Computed values

compound	space group	case	theory	remark	result
BaC2	C2/c	-	DFT (PBEsol)	-	mean distance d_avg of the 10 nearest atoms from the Ba site 3.146 Å
AgPSe2	R-3m	-	MACE-MPA-0 (machine-learned potential)	-	formation energy 0.05 eV atom⁻¹
FeB (iron monoboride)	P-6m2	+0.75% uniaxial strain along [1-100]	DFT (r2SCAN)	-	density of electronic states g(E) within roughly 0.2 eV on either side of the Fermi level 0.409 states/eV per atom; average Fermi velocity 3.897 10⁵ m/s; energy relative to the unstrained structure 0.563 meV atom⁻¹; σ_uniaxial (tensile > 0) 2.978 GPa
Ba1 O12 Sr3 Zr4	P-42m	-	hybrid DFT (HSE06)	-	formation energy -3.46 eV atom⁻¹
H1 S1 Sc1 Se1	Cmc2_1	+3% biaxial strain in the (010) plane, other dimensions held	HSE06+D3(BJ)	-	calculated band-gap energy 2.17 eV
C9H3Cl2NO2S	C2/c	at 1.5 GPa	HSE06+D3	-	calculated smallest valence-to-conduction band gap at the same k-point 3.688 eV
Co3 Mn4 Ni1	I4/mmm	-	MEAM (force field)	-	average volume per atom 11.4 A^3/atom
Y2S2Se	Immm	on the lattice of Bi2S2Se	DFT (r2SCAN)	-	me* 0.50 m₀
AsS2	C2/m	-	optPBE-vdW	-	hole effective mass (harmonic mean over directions) 0.448 m₀
Hf2 Ir4 Mg1 Zn1	I4/mmm	on the lattice of Ir4MgZnAl2	DFT (PBEsol)	-	density of electronic states g(E) within roughly 0.2 eV on either side of the Fermi level 0.171 states/eV per atom
Ga3 In2 N1 Sb4	R3m	-	MACE-MPA-0 (machine-learned potential)	-	average volume per atom 29.0 A^3/atom
CsAlTe2	Immm	-	MS1	doubtful: it includes the strain energy of another functional's geometry	formation energy -0.92 eV atom⁻¹